Calculated properties

## polar orthorhombic (Pca21) HfO2 with Sc on 6.25% of the cation sites and P on 6.25% of the cation sites, stress-free, one quasi-random Hf28Sc2P2O64 cell, uniform polarization reversal through the tetragonal structure
r2SCAN+rVV10 results
remark: not checked against measurements; the path passes a structure below both polar states; the tetragonal structure is distorted
switching barrier: 27.5 meV per formula unit

## HfO2 in the polar orthorhombic Pca2_1 structure with La replacing 6.25% of the cations and O vacancies on 1.56% (compensating) and 3.12% (uncompensated) of the O sites, fully relaxed, one Hf30La2O61 SQS, uniform switching through the tetragonal P4_2/nmc structure
PBEsol results
remark: not checked against measurements; an electronic state is unsure; the tetragonal structure is distorted
switching barrier: 85.3 meV per formula unit
energy of the reversed state relative to the start, with the dopants left in place: 56.5 meV per formula unit

## Pca2₁ Hf0.5Zr0.5O2, uniform switching with polar-spacer interchange, (011) film, ε_biax = -3%, one quasirandom Hf16Zr16O64 cell
LDA results
remark: not checked against measurements
switching barrier: 35.4 meV per formula unit
spontaneous polarization (half the charge switched along c): 60.6 μC/cm²

## Pca2₁ ZrO2 with 3.12% Zn on cation sites, compensated by vacancies on 1.56% of O sites, uniform switching with polar-spacer interchange, (111) film, ε_biax = -2%, one quasirandom Zr31ZnO63 cell
PBEsol results
remark: not checked against measurements
switching barrier: 36.0 meV per formula unit
energy of the reversed state relative to the start, with the dopants left in place: 27.3 meV per formula unit
spontaneous polarization (half the charge switched along c): 53.1 μC/cm²

## layer-ordered wurtzite AlN with all dopants in every second basal plane (Mg on 25% and Hf on 25% of all cation sites), mechanically free, Al24Mg12Hf12N48 cell, homogeneous polarity inversion along the layered hexagonal pathway
r2SCAN results
remark: not checked against measurements
switching barrier: 58.8 meV per formula unit
energy of the reversed state relative to the start, with the dopants left in place: 0.0 meV per formula unit
spontaneous polarization (half the charge switched along c): 113.1 μC/cm²

## wurtzite ZnS with Mg on 25% of the cation sites, stress-free, one quasi-random Zn36Mg12S48 cell, uniform polarization reversal through the layered hexagonal structure
LDA results
remark: not checked against measurements
switching barrier: 275.7 meV per formula unit
energy of the reversed state relative to the start, with the dopants left in place: 0.2 meV per formula unit

## Pca2₁ HfO2 with 12.5% La on cation sites, compensated by vacancies on 3.12% of O sites, (001) film with εxx = εyy = -2% in the film plane, one Hf28La4O62 SQS supercell, homogeneous reversal via space group Pbcm, O atoms traversing the cation planes
r2SCAN results
remark: not checked against measurements; the polar phase is strongly distorted
switching barrier: 184.1 meV per formula unit
energy of the reversed state relative to the start, with the dopants left in place: 73.0 meV per formula unit
spontaneous polarization (half the charge switched along c): 77.9 μC/cm²

## polar orthorhombic HfO2 (space group Pca2_1) with 3.12% of the cations replaced by Sr and 6.25% by Ta, unstressed, a single quasi-random Hf29Ta2SrO64 supercell, uniform P reversal in which polar and spacer layers trade places
HSE06 on r2SCAN+rVV10 geometries results
remark: not checked against measurements; may be too low, as this method's own top may lie elsewhere; another path to the same state is lower
switching barrier: 34.2 meV per formula unit